DFT results

compound, space group, method, result
Sc2Pt4AlSn, Amm2, DFT (r2SCAN), density of states at the Fermi energy including spin-orbit interaction 0.30 per eV per atom
Mg3In6Sn2, P1, DFT (r2SCAN), density of states at the Fermi energy including spin-orbit interaction 0.42 per eV per atom
Mg3NiRh2Sn3, P-62m, DFT (r2SCAN), density of states at the Fermi energy including spin-orbit interaction 0.38 per eV per atom
YAuGa3, I-4m2, DFT (r2SCAN), density of states at the Fermi energy including spin-orbit interaction 0.18 per eV per atom
Tl2CaOsO6, C2/m, DFT (r2SCAN), density of states at the Fermi energy including spin-orbit interaction 0.016 per eV per atom
ordered Hf0.5Ti0.5AgGe2, P4mm, DFT (r2SCAN), density of states at the Fermi energy including spin-orbit interaction 0.40 per eV per atom
ScGaSn2, P4/mmm, DFT (r2SCAN), density of states at the Fermi energy including spin-orbit interaction 0.43 per eV per atom
LaPt2In2, P21/m, DFT (r2SCAN), density of states at the Fermi energy including spin-orbit interaction 0.39 per eV per atom
Mg2Pt4Ga3, Cmce, DFT (r2SCAN), density of states at the Fermi energy including spin-orbit interaction 0.31 per eV per atom
Hf2TaAl, P4/mmm, DFT (r2SCAN), density of states at the Fermi energy including spin-orbit interaction 0.90 per eV per atom; SOC-corrected cohesive energy 5.97 eV per atom
Co2HfIn, Fm-3m, DFT (r2SCAN), density of states at the Fermi energy including spin-orbit interaction 0.27 per eV per atom
Ni9CuSn2, P4/mmm, DFT (r2SCAN), density of states at the Fermi energy including spin-orbit interaction 0.85 per eV per atom
Tl2Cu3(AsF6)F6, R-3m, r2SCAN+rVV10, density of states at the Fermi energy including spin-orbit interaction 0.38 per eV per atom
RaMoO3, P4/mmm, r2SCAN+U, density of states at the Fermi energy including spin-orbit interaction 0.15 per eV per atom
TiIrPtZn, I-4m2, DFT (r2SCAN), density of states at the Fermi energy including spin-orbit interaction 0.31 per eV per atom; SOC-corrected cohesive energy 5.24 eV per atom
Pd6BiSe, R-3m, DFT (r2SCAN), density of states at the Fermi energy including spin-orbit interaction 0.58 per eV per atom